TaVAl (space group Imma), neutral V-on-Ta antisite, 36-atom cell, from the pure elements
functional: BLYP
remark: doubtful: it includes the strain energy of another functional's geometry
formation enthalpy: 0.48 eV

BaRuRhP₂ (space group I4̄m2), neutral interstitial B, vs. pure elements, 25 atoms/cell
functional: DFT (r2SCAN)
formation enthalpy: 1.12 eV

CeNi2Si2 (space group I4/mmm), neutral Si vacancy, 25-atom cell, from the pure elements
functional: DFT (PBEsol)
formation enthalpy: 3.30 eV

NbWGe₂Si₂ (space group P4mm), neutral Nb vacancy, vs. pure elements, 24 atoms/cell
functional: PET-MAD-S 1.6 (machine-learned potential)
formation enthalpy: 4.01 eV

BeCdGe₂As₄ (space group I4̄), neutral interstitial Li, vs. pure elements, 32 atoms/cell
functional: SG4
remark: doubtful: it includes the strain energy of another functional's geometry
formation enthalpy: -0.28 eV

SnGeSi₄ (space group P3̄m1), neutral Si vacancy (site 3 of 4), vs. pure elements, 36 atoms/cell
functional: rev-vdW-DF2
remark: doubtful: it includes the strain energy of another functional's geometry
formation enthalpy: 2.49 eV

Pb7STe6 (space group P-1), neutral Pb-on-Te antisite (site 2 of 3), 28-atom cell, from the pure elements
functional: rev-vdW-DF2
remark: doubtful: it includes the strain energy of another functional's geometry
formation enthalpy: 2.27 eV

YRh2Pt (space group C2/m), neutral Y vacancy (16-fold site), 36-atom cell, from the pure elements
functional: hybrid DFT (HSE06)
remark: doubtful: it includes the strain energy of another functional's geometry
formation enthalpy: 4.87 eV

FePd2Au (space group P4/mmm), neutral O interstitial, 32-atom cell, from the pure elements
functional: DFT (PBEsol)
formation enthalpy: 2.60 eV

Sn₅Ge₁₁ (space group P4̄m2), neutral Sn vacancy (site 3 of 3), supercell of 32 atoms, under tin-rich conditions
functional: SCAN+rVV10
remark: doubtful: it includes the strain energy of another functional's geometry
formation enthalpy: 1.79 eV

Sc₄In₂AlN₇ (space group Cm), neutral Sc vacancy (site 4 of 4), vs. pure elements, 42 atoms/cell
functional: optPBE-vdW
remark: doubtful: it includes the strain energy of another functional's geometry
formation enthalpy: 8.56 eV

RhPt (space group P4/nmm), neutral Pt vacancy, supercell of 32 atoms, under rhodium-rich conditions
functional: hybrid DFT (HSE06)
remark: doubtful: it includes the strain energy of another functional's geometry
formation enthalpy: 1.45 eV

Mg3Ir2RhIn3 (space group P-62m), neutral B interstitial, 27-atom cell, from the pure elements
functional: BLYP
remark: doubtful: it includes the strain energy of another functional's geometry
formation enthalpy: -0.02 eV

Sr₂Pt₄Ga₃Bi (space group C222), neutral Sr vacancy, vs. pure elements, 30 atoms/cell
functional: SevenNet-l3i5 (machine-learned potential)
formation enthalpy: 2.94 eV

YScN₂ (space group R3̄m), neutral N vacancy, vs. pure elements, 28 atoms/cell
functional: DFT (PBEsol)
formation enthalpy: 3.25 eV

CuGe (space group P6₃/mmc), neutral Ge vacancy, supercell of 32 atoms, under germanium-rich conditions
functional: DFT (r2SCAN)
formation enthalpy: 0.92 eV